First-principles data

Task: estimate the HSE result for As1 Fe1 Ge1 O1 in P4/nmm, #129.
Answer: calculated band gap 0.00 eV

Task: estimate the HSE result for Cs2AgFeBr6 in Fm-3m.
Answer: calculated smallest direct gap 1.65 eV

Task: estimate the r2SCAN shifted to the HSE06 gap result for Be8 O11 Rb6 in P-1, #2.
Answer: photon energy hν at the 1 per micron onset of direct absorption 4.76 eV, calculated optical absorption onset relative to E_g 0.35 eV, photon energy hν at the 10 per micron onset of direct absorption 6.71 eV, direct absorption coefficient at 589 nm 0.00 per μm and ideal solar conversion efficiency of a 0.5 micron thick PV cell without phonon-assisted absorption 0.0 %

In experiments on NiCl2 (R-3m), the density is 3.55 g/cm³ (hexagonal, 298 K) and the bulk modulus is 25.3 GPa.
Q: What does r2SCAN+U+rVV10 give for CdCl2-type nickelous chloride?
A: The G is 18.1 GPa, the Young modulus is 45.5 GPa, the Poisson's ratio is 0.26, the mass per unit volume is 3.60 g/cm^3, the incompressibility K is 24.8 GPa and the universal anisotropy index A^U is 4.6.

Task: estimate the r2SCAN+rVV10 result for S1 Se1 Ta1 in P-3m1, #164 (remark: metallic, and in good metals electrons carry most of the heat).
Answer: ratio of bulk modulus to shear modulus 1.66, longitudinal elastic wave velocity (v_l) 3.39 km s⁻¹, transverse sound velocity 1.96 km s⁻¹, average sound velocity 2.18 km s⁻¹, Debye characteristic temperature 235 K and κ_ph,min 0.54 W/mK

Q: What does r²SCAN give for VRhIr in Cmcm?
A: The V 3d orbital occupancy per atom is 3.8, the mean energy of the filled vanadium 3d states measured from the Fermi level is -2.29 eV, the Rh 4d orbital occupancy per atom is 8.2, the mean energy of the filled rhodium 4d states measured from the Fermi level is -3.23 eV, the Ir 5d orbital occupancy per atom is 7.9 and the mean energy of the filled iridium 5d states measured from the Fermi level is -3.57 eV.

Q: What does r2SCAN+rVV10 give for Sr3PbTe4 in Pmmm?
A: The electron effective mass along b is 0.066 m0, the electron effective mass along [100] is 1.9 m0 and the effective electron mass in the c direction is 18 m0.

Q: What does r²SCAN give for Al3 Co2 Ru1 in P4/mmm, #123?
A: The real dielectric function ε_1(633 nm) is -1.9 and the ε_2 at 633 nm is 16.

Task: estimate the r2SCAN+rVV10 result for antimony arsenide in R-3m, #166.
Answer: electric field gradient V_zz at Sb -9.94 ×10²¹ V/m², η_Q(Sb) 0.00, Sb quadrupolar coupling magnitude 131 MHz, highest nuclear quadrupole resonance frequency of antimony 39.2 MHz, electric field gradient V_zz at As -3.99 ×10²¹ V/m² and η_Q(As) 0.00

Q: What does r²SCAN give for Au2 Ga2 Sr1 Zn1 in P-3m1, #164?
A: The total DOS at the Fermi energy calculated with SOC is 0.31 per eV per atom.

Q: What does r²SCAN give for V6ZnAl in Amm2?
A: The magnetic moment per atom is 0.00 Bohr magnetons per atom.

Task: estimate the r²SCAN result for Cm2SeF4 in R-3m.
Answer: Cm 6d orbital occupancy per atom 1.2, centre of the filled Cm 6d band with respect to the valence band maximum -4.46 eV, Cm 5f orbital occupancy per atom 7.1, centre of the filled Cm 5f band with respect to the valence band maximum -2.14 eV, Se 4p orbital occupancy per atom 4.7 and centroid of the occupied Se 4p PDOS (E_VBM = 0) -1.18 eV